{"compound": "amorphous In-Ga-Zn oxide (In:Ga:Zn = 2:3:1)", "system": "O atom (bonded to 1 In and 2 Ga; 2.68 Å from the defect) at an O vacancy (charge +2; the missing O was bonded to 1 In and 2 Ga; nearest metals In at 2.0 Å, Ga at 2.3 Å, Ga at 2.5 Å, Ga at 3.5 Å and Ga at 3.7 Å)", "method": "r²SCAN", "remark": "such values missed their lab check; a learned potential made the glass; includes a lasting rearrangement of the glass", "¹⁷O quadrupolar coupling constant C_Q [MHz]": 3.62, "EFG asymmetry parameter η": 0.85}
{"compound": "amorphous ternary oxide containing gallium and zinc in a mole ratio of 2 to 1", "system": "O atom (bonded to 3 Ga; 3.16 Å from the defect) at interstitial H (charge -1; as a hydroxyl; nearest metals Ga at 2.5 Å, Zn at 2.6 Å, Ga at 2.7 Å, Zn at 2.7 Å and Zn at 2.9 Å)", "method": "HSE06 on r²SCAN geometries", "remark": "such values missed their lab check; a learned potential made the glass; metals trap two of the electrons; includes a lasting rearrangement of the glass", "¹⁷O quadrupolar coupling constant C_Q [MHz]": 5.88}
{"compound": "amorphous oxide with a metal composition of In:Ga:Zn = 3:1:1", "system": "O atom (bonded to 3 In; 2.80 Å from the defect) at an O vacancy with one H 2.7 Å away (charge -1; as H on metal; the missing O was bonded to 4 In; the metals nearest to the vacant site are In at 1.9 Å, In at 2.3 Å, In at 2.6 Å, In at 2.7 Å and In at 2.8 Å)", "method": "HSE06 on r²SCAN geometries", "remark": "such values missed their lab check; a learned potential made the glass; it may ionize in a larger cell; metals trap two of the electrons, and in HSE06 such forms are almost never as stable as charge +1", "¹⁷O quadrupolar coupling constant C_Q [MHz]": 5.90}
{"compound": "amorphous Ga2O3", "system": "O atom (bonded to 3 Ga; 3.43 Å from the defect) at an O vacancy holding two H (charge +2; as one H on metal and a hydroxyl; the missing O was bonded to 3 Ga; nearest metals Ga at 1.9 Å, Ga at 2.3 Å, Ga at 2.5 Å, Ga at 2.7 Å and Ga at 2.9 Å)", "method": "r²SCAN", "remark": "such values missed their lab check; a learned potential made the glass", "¹⁷O quadrupolar coupling constant C_Q [MHz]": 5.29, "EFG asymmetry parameter η": 0.32}